Simulation summary

We ran r2SCAN+rVV10 on C5H9N2O8Tb (C2221) (remark: 4f levels left out) and found that its rate of change of the band gap with pressure is -17.8 meV/GPa, its theoretical change in band gap per unit volumetric strain is 0.72 eV, its theoretical rate of change of the minimum vertical gap with the natural logarithm of volume is 0.37 eV and its inverse volume compressibility is 40.5 GPa. We ran DFT (r2SCAN) on KEuCuH4 (P21/m) and found that its electron effective mass along b is 0.60 mₑ, its effective electron mass at 3° to the a* axis is 0.72 mₑ and its m_e* at 3° from c is 0.93 mₑ. We ran DFT (r2SCAN) on KNaZnH4 (P21/m) and found that its number of electrons in occupied 3p states per K atom is 6.0, its DOS-weighted average of E − E_VBM over occupied K 3p states is -12.74 eV, its number of electrons in occupied 3d states per Zn atom is 10, its DOS-weighted average of E − E_VBM over occupied Zn 3d states is -5.14 eV, its number of electrons in occupied 1s states per H atom is 1.6 and its DOS-weighted average of E − E_VBM over occupied H 1s states is -1.54 eV. We ran hybrid DFT (HSE06) on CuZnPtO4 (Imma) and found that its theoretical energy band gap is 2.9 eV. When YHfRh (Imma) is calculated with DFT (r2SCAN), the average Bader volume per Y atom is 16.6 Å3, the average Bader volume per Hf atom is 20.0 Å3 and the average Bader volume per Rh atom is 27.0 Å3. We ran DFT (r2SCAN) on YCo2Zn10 (Fmmm) and found that its 44 component of the elastic stiffness tensor in Voigt notation is 86.4 GPa, its 55 component of the elastic stiffness tensor in Voigt notation is 41.0 GPa and its 66 component of the elastic stiffness tensor in Voigt notation is 50.6 GPa. We ran DFT (r2SCAN) on YZn11 (I41/amd) and found that its number of electrons in occupied 4d states per Y atom is 3.0, its band center ε_4d − E_F of occupied Y states is -2.41 eV, its number of electrons in occupied 3d states per Zn atom is 10 and its band center ε_3d − E_F of occupied Zn states is -8.07 eV. We ran r2SCAN+rVV10 on KEuI3 (Cmcm) and found that its VB effective density of states at 300 K is 2.6e+21 cm^-3, its ΔE to next VB (same spin) is 0.00 eV and its separation of the valence-band edges of the two spin channels is 2.63 eV. When Ti3Ir3Ge2Si (P-62m) is calculated with DFT (r2SCAN), the minimum iridium–germanium bond distance d_min is 2.46 angstrom, the minimum iridium–silicon bond distance d_min is 2.46 angstrom and the minimum titanium–silicon bond distance d_min is 2.69 angstrom. We ran DFT (r2SCAN) on ZnInGa2 (P4/mmm) and found that its g(E_F) is 0.34 per eV per atom. When WFeRuZn (F-43m) is calculated with DFT (r2SCAN), the interband contribution to ε_2 at 0.5 eV is 61, the interband contribution to ε_2 at 0.75 eV is 55, the interband contribution to ε_2 at 1 eV is 46, the interband contribution to ε_2 at 1.25 eV is 36, the interband contribution to ε_2 at 1.5 eV is 33 and the interband contribution to ε_2 at 2 eV is 26. We ran r2SCAN+U on MnGaNbO6 (P42nm) and found that its energy above hull (E_hull) is 33 meV atom⁻¹ and its density is 5.61 g/cm3. When Ni4Ta2O9 (P-3c1) is calculated with r2SCAN+U, the effective mass of holes in the a–b plane is 5.6 mₑ and the effective mass of holes in the c direction is 14 mₑ. We ran DFT (r2SCAN) on Sr2Cu2In (Immm) and found that its hyperbolic window width is 0.00 eV and its mean ε2 over 800–2500 nm (interband only, no Drude term) is 43. We ran DFT (r2SCAN) on Li3CeBi2Se6 (C2/m) and found that its site-projected magnetic moment of Ce is 1.02 Bohr magnetons. When Fr2PuCl6 (P-3m1) is calculated with r2SCAN+rVV10, the net spin moment is 0.4 μB/atom.